Compound, System, Functional, Remark, "F 1s BE (vs. E_vac of the adsorbate-free surface, one-point calibration to experiment) [eV]"
bare β-Si3N4(0001), "F atom (bonded to Si of the surface; one of 2 alike) of reacted F2 (split into 2 × F (on Si)), coverage 0.67 per nm²", r²SCAN ΔSCF on r²SCAN+rVV10 geometries, "its lab check passed, but had no case like this; the surface is metastable, as it has a lower form; other products may be lower", 691.13
"fluorinated monoclinic HfO2(-111), with 18.3 F per nm²", "surface F atom (bonded to Hf; 0.5 Å below the adsorbate-free surface's top heavy atom) beside intact adsorbed W(CO)6, coverage 0.76 per nm²", PBEsol ΔSCF on r²SCAN+rVV10 geometries, "its lab check passed, but had no case like this; the surface is metastable, as it has a lower form; a bond of the surface opens", 690.99
"Si(110), with one H on each top Si atom", "F atom (in F2HN, which has no bond to the surface; bonded to N; one of 2 alike) of reacted NF3 (split into F2HN (with H from the slab, with no bond to the surface) and F (on Si)), coverage 0.80 per nm²", PBEsol ΔSCF on r²SCAN+rVV10 geometries, "other products may be lower; less sure, as electrons probably drifted into a level that the hole pulls down", 692.22